DFT results

Within r²SCAN on HSE06 geometries, a beryllium dopant on an aluminum site complexed with a zinc dopant on an aluminum site in wurtzite AlN (space group P63mc, no. 186) (charge -1, spin 1/2, about Cs symmetry, nucleus: N with 3 Al at 1.85 to 1.86 Å and 1 Zn at 1.96 Å, 3.32 Å from the atom with the most spin) is found to have a ¹⁴N nuclear quadrupole coupling constant of 0.90 MHz and a site spin magnetisation (Voronoi-cell integration) of 0.040 electrons.